DFT results

When interstitial H next to a substitutional Au impurity in diamond cubic Si (charge 0, spin 1, about Cs symmetry, nucleus: Si with 1 H at 1.69 Å, 3 Si at 2.33 to 2.35 Å and 1 Au at 2.55 Å, 2.55 Å from the atom with the most spin) is calculated with r2SCAN on HSE06 geometries (remark: the ground state is unsure), the Voronoi spin population of the atom is 0.095 electrons. When interstitial N in 4H-SiC (space group P63mc) (4H polytype, charge +2, spin 1/2, about Cs symmetry, nucleus: Si with 3 C at 1.83 to 1.86 Å and 1 N at 1.84 Å, 1.84 Å from the atom with the most spin, mean of 2 alike) is calculated with r2SCAN on HSE06 geometries, the Voronoi spin population of the atom is -0.002 electrons.